CdZnTe2 (Cm), In substituting for Zn (site 3 of 4), 1 in 12 by r2SCAN meta-GGA (remark: doubtful: the cell, or its vacuum, may be too small for this result) => calculated largest energy gap near the Fermi level 0.850 eV
HfNb2P (Cmcm), (010) slab, 9.8 Å film by TM => average DOS within approximately ±0.2 eV of the Fermi level 0.852 states/eV per atom
Pt3Ni5 (C2/m) by DFT-LDA => average DOS within approximately ±0.4 eV of the Fermi level 1.578 states/eV per atom, spin polarization around the Fermi energy -49.43 %, maximum local spin moment 0.730 μ_B
AgSn2As3 (Cc), substitutional C on the As site (site 1 of 3), 1 in 18 by r2SCAN meta-GGA => calculated HOMO-LUMO energy gap ΔEHL 0.000 eV
Sr4YTe5 (I4/m), (110) slab, 21.7 Å film by DFT (PBEsol) => average DOS within approximately ±0.2 eV of the Fermi level 0.315 states/eV per atom
Ba6Ni2S3O5 (C2) by PET-OMat-S (machine-learned potential) => K0 45 GPa
Sc5Ag4In (P4/mmm), (110) slab, 4.8 Å film by HSEsol => electron work function 3.7 eV
Ca2Pd2Cu, (100)-oriented film, about 7 Å thick (on the ordered crystal's own axes), with Ba for the outermost Ca by DFT (PBEsol) => average DOS within approximately ±0.2 eV of the Fermi level 0.396 states/eV per atom
TaMoReSe6 (Cm), free-standing 2D crystal, 3 layers by optB88-vdW (remark: doubtful) => E_vac − E_VBM 5.0 eV
ScBiSb2S6 (Cm) by DFT-LDA (remark: doubtful: it includes the strain energy of another functional's geometry) => mixing energy relative to BiSbS3 and ScSbS3 in the C2/m structure 9.868 meV/atom
Na2LiRh3S6 (R-3) by DFT (PBEsol) (remark: doubtful) => orientationally averaged electronic relative permittivity εr,∞ 12.05, static refractive index n(0) averaged over directions 3.471
SrZrCu10 (Pmmm), substitutional Ag on the Cu site (site 2 of 5), 1 in 20 by r2SCAN+SOC => average DOS within approximately ±0.4 eV of the Fermi level 0.517 states/eV per atom
La2RhPtP2 (P-6m2) by DFT-LDA (remark: doubtful: it includes the strain energy of another functional's geometry) => formation energy -1.3 eV per atom
BaCrS2 (P4/nmm), (100) slab, 6.8 Å film by HISS (remark: doubtful: it includes the strain energy of another functional's geometry) => surface energy per unit area 0.6 J m⁻²
Nb3WCN3 (P3m1), (11-20) surface, 7.3 Å film by r2SCAN+D3(BJ)-ATM => surface energy per unit area 3.6 J m⁻²
YBiSe (P4/nmm), (100) slab, 10.6 Å film by r2SCAN meta-GGA (remark: doubtful) => average DOS within approximately ±0.2 eV of the Fermi level 0.271 states/eV per atom